Q: What does LAK ΔSCF on r2SCAN geometries give for an In atom (with a share of the trapped electrons; neighbours O at 2.21, 2.24, 2.30, 2.47 and 2.63 Å; nearest metal Zn at 2.73 Å; 3.31 Å from the defect) at interstitial H (charge -1; as a hydroxyl; nearest metals Ga at 2.3 Å, Ga at 2.8 Å, In at 2.9 Å, Zn at 2.9 Å and In at 3.3 Å) in amorphous 2:2:1 indium-gallium-zinc oxide (remark: not checked against measurements; a learned potential made the glass; metals trap two of the electrons, and in HSE06 such forms are almost never as stable as charge +1; includes a lasting rearrangement of the glass; without the cell's charged background, about 0.2 eV higher per unit of positive charge)?
A: The core-level In 3d binding-energy shift (relative to its element's mean in the defect-free film) is -0.65 eV.

Task: estimate the LAK ΔSCF on r2SCAN geometries result for an In atom (neighbours O at 2.11, 2.15, 2.17, 2.23, 2.36 and 2.47 Å; nearest metal Ga at 3.12 Å) in amorphous 2:1:1 indium-gallium-zinc oxide (pristine, quenched model 3) (remark: not checked against measurements; a learned potential made the glass).
Answer: core-level In 3d binding-energy shift (relative to its element's mean in the defect-free film) 0.24 eV

Q: What does HSE06 ΔSCF on r2SCAN geometries give for an In atom (neighbours O at 2.07, 2.07, 2.09, 2.09 and 2.29 Å; nearest metal In at 3.12 Å) in a-InGaO (In:Ga = 3:1) (pristine, quenched model 2) (remark: not checked against measurements; a learned potential made the glass)?
A: The core-level In 3d binding-energy shift (relative to its element's mean in the defect-free film) is -0.16 eV.

Q: What does HSE06 ΔSCF on r2SCAN geometries give for an In atom (with a share of the trapped electrons; neighbours O at 2.09, 2.15, 2.22 and 2.28 Å; nearest metal In at 2.68 Å; 4.54 Å from the defect) at an O vacancy holding one H (charge -1; as H on metal; the missing O was bonded to 1 In, 1 Ga and 1 Zn; nearest metals Ga at 1.8 Å, Zn at 1.9 Å, In at 2.6 Å, Ga at 2.8 Å and Ga at 3.4 Å) in amorphous InGaZnO4 with a low mass density of 5.53 g cm⁻³ (remark: not checked against measurements; a learned potential made the glass; metals trap two of the electrons, and in HSE06 such forms are almost never as stable as charge +1; without the cell's charged background, about 0.2 eV higher per unit of positive charge)?
A: The core-level In 3d binding-energy shift (relative to its element's mean in the defect-free film) is -0.25 eV.

Task: estimate the LAK ΔSCF on r2SCAN geometries result for an In atom (neighbours O at 2.08, 2.10, 2.12, 2.18 and 2.19 Å; nearest metal Zn at 3.04 Å) in amorphous 3:1:2 indium-gallium-zinc oxide (pristine, quenched model 6) (remark: not checked against measurements; a learned potential made the glass).
Answer: core-level In 3d binding-energy shift (relative to its element's mean in the defect-free film) -0.17 eV

Task: estimate the r2SCAN ΔSCF result for an In atom (neighbours O at 2.04, 2.10, 2.13 and 2.25 Å; nearest metal In at 3.13 Å; 3.85 Å from the defect) at an O vacancy (charge +2; the missing O was bonded to 4 In; nearest metals In at 2.1 Å, In at 2.2 Å, In at 2.3 Å, In at 2.7 Å and In at 3.5 Å) in In2O3 in the amorphous phase (remark: not checked against measurements; a learned potential made the glass; the structure isn't a minimum in HSE06; includes a lasting rearrangement of the glass; without the cell's charged background, about 0.2 eV higher per unit of positive charge).
Answer: core-level In 3d binding-energy shift (relative to its element's mean in the defect-free film) 0.56 eV

Task: estimate the HSE06 ΔSCF on r2SCAN geometries result for an In atom (neighbours O at 2.00, 2.11, 2.13, 2.22 and 2.46 Å; nearest metal Ga at 2.89 Å; 2.68 Å from the defect) at an O vacancy (charge +2; the missing O was bonded to 2 In and 1 Zn; nearest metals Zn at 2.2 Å, In at 2.3 Å, In at 2.7 Å, Zn at 3.2 Å and In at 3.3 Å) in amorphous In-Ga-Zn oxide (In:Ga:Zn = 5:1:3) (remark: not checked against measurements; a learned potential made the glass; without the cell's charged background, about 0.2 eV higher per unit of positive charge).
Answer: core-level In 3d binding-energy shift (relative to its element's mean in the defect-free film) 1.15 eV

Q: What does r2SCAN ΔSCF give for an In atom (with a share of the trapped electrons; neighbours O at 2.10, 2.30, 2.37 and 2.59 Å; nearest metal In at 2.76 Å; 1.81 Å from the defect) at an O vacancy (charge 0; the missing O was bonded to 3 In; nearest metals In at 1.8 Å, In at 2.0 Å, In at 2.6 Å, Ga at 3.4 Å and Ga at 4.0 Å) in amorphous 1:2:1 indium-gallium-zinc oxide (remark: not checked against measurements; a learned potential made the glass; includes a lasting rearrangement of the glass)?
A: The core-level In 3d binding-energy shift (relative to its element's mean in the defect-free film) is -0.48 eV.

Q: What does r2SCAN ΔSCF give for an indium–phosphorus divacancy (V_{In}–V_{P}) in zinc-blende InP (F-43m) (charge -2, atom: In with 4 P at 2.52 to 2.59 Å, 4.0 Å from the defect) (remark: such values missed their lab check, which had only other elements; one k-point can split like atoms by about 0.3 eV)?
A: The core-level In 3d binding-energy shift (relative to the perfect crystal) is -0.72 eV, the initial-state part of the In 3d shift (relative to the perfect crystal) is -0.70 eV and the final-state (screening) part of the In 3d shift (relative to the perfect crystal) is -0.02 eV.

Q: What does r2SCAN ΔSCF give for an In atom (neighbours O at 2.10, 2.16, 2.17 and 2.36 Å; H at 1.85 Å; nearest metal Zn at 2.96 Å; 1.85 Å from the defect) at an O vacancy holding one H (charge -1; as H on metal; the missing O was bonded to 3 In and 1 Zn; nearest metals In at 1.7 Å, In at 2.0 Å, In at 2.3 Å, In at 3.5 Å and In at 3.9 Å) in amorphous 10:1:1 indium-gallium-zinc oxide (remark: not checked against measurements; a learned potential made the glass; it may ionize in a larger cell; metals trap two of the electrons, and in HSE06 such forms are almost never as stable as charge +1; without the cell's charged background, about 0.2 eV higher per unit of positive charge)?
A: The core-level In 3d binding-energy shift (relative to its element's mean in the defect-free film) is 0.18 eV.

Task: estimate the LAK ΔSCF on r2SCAN geometries result for an In atom (with a share of the trapped electrons; neighbours O at 2.12, 2.13 and 2.28 Å; nearest metal Zn at 2.59 Å; 2.67 Å from the defect) at interstitial H (charge -1; as a hydroxyl; nearest metals In at 2.6 Å, Zn at 2.6 Å, In at 2.7 Å, Zn at 2.7 Å and In at 2.8 Å) in amorphous 5:1:6 indium-gallium-zinc oxide (remark: not checked against measurements; a learned potential made the glass; the structure isn't a minimum in HSE06; it may ionize in a larger cell; metals trap two of the electrons, and in HSE06 such forms are almost never as stable as charge +1; without the cell's charged background, about 0.2 eV higher per unit of positive charge).
Answer: core-level In 3d binding-energy shift (relative to its element's mean in the defect-free film) -0.37 eV

Task: estimate the HSE06 ΔSCF on r2SCAN geometries result for an In atom (neighbours O at 2.02, 2.11, 2.11, 2.25, 2.27 and 2.37 Å; nearest metal Ga at 2.93 Å) in amorphous 1:3:6 indium-gallium-zinc oxide (pristine, quenched model 3) (remark: not checked against measurements; a learned potential made the glass).
Answer: core-level In 3d binding-energy shift (relative to its element's mean in the defect-free film) -0.02 eV

Q: What does r2SCAN ΔSCF give for an In atom (with a share of the trapped electrons; neighbours O at 2.07, 2.18, 2.27 and 2.62 Å; nearest metal In at 2.78 Å; 2.53 Å from the defect) at interstitial H (charge -1; as a hydroxyl; nearest metals Ga at 2.4 Å, In at 2.5 Å, Ga at 2.6 Å, In at 2.6 Å and In at 2.7 Å) in a-InGaO (In:Ga = 2:1) (remark: not checked against measurements; a learned potential made the glass; metals trap two of the electrons, and in HSE06 such forms are almost never as stable as charge +1; without the cell's charged background, about 0.2 eV higher per unit of positive charge)?
A: The core-level In 3d binding-energy shift (relative to its element's mean in the defect-free film) is -0.35 eV.

Q: What does HSE06 ΔSCF on r2SCAN geometries give for an In atom (neighbours O at 2.04, 2.15, 2.16, 2.23 and 2.38 Å; nearest metal Zn at 3.08 Å; 2.85 Å from the defect) at interstitial H (charge +1; as a hydroxyl; nearest metals In at 2.5 Å, Zn at 2.5 Å, Zn at 2.5 Å, Zn at 2.7 Å and In at 2.8 Å) in amorphous 1:1:4 indium-gallium-zinc oxide (remark: not checked against measurements; a learned potential made the glass; includes a lasting rearrangement of the glass; without the cell's charged background, about 0.2 eV higher per unit of positive charge)?
A: The core-level In 3d binding-energy shift (relative to its element's mean in the defect-free film) is 0.11 eV.

Q: What does r2SCAN ΔSCF on HSE06 geometries give for an In atom (bonded to 5 O at 2.06 to 2.31 Å and 1 F at 2.27 Å; bonded to the added F; 6.6 Å into the amorphous In3GaZn2O8 from the interface) at an O vacancy with added 2 F (charge 0; 6.6 Å into the amorphous In3GaZn2O8 from the interface) in a stack of amorphous In3GaZn2O8 with an amorphous Al2O3 overlayer (remark: atoms' shifts narrowly missed their lab check; one small model of the interface; includes a wider rearrangement of the stack)?
A: The core-level In 3d binding-energy shift (relative to the mean line inside the amorphous In3GaZn2O8 without the defect) is 0.05 eV.

Task: estimate the r2SCAN ΔSCF result for an In atom (with a share of the trapped electrons; neighbours O at 2.13, 2.15 and 2.36 Å; nearest metal Ga at 2.79 Å; 1.96 Å from the defect) at an O vacancy holding one H (charge -1; as H on metal; the missing O was bonded to 2 In and 1 Ga; nearest metals Ga at 1.5 Å, In at 2.0 Å, In at 2.4 Å, Ga at 3.0 Å and Ga at 3.4 Å) in amorphous In-Ga oxide (In:Ga = 1:2) (remark: not checked against measurements; a learned potential made the glass; metals trap two of the electrons, and in HSE06 such forms are almost never as stable as charge +1; without the cell's charged background, about 0.2 eV higher per unit of positive charge).
Answer: core-level In 3d binding-energy shift (relative to its element's mean in the defect-free film) -0.72 eV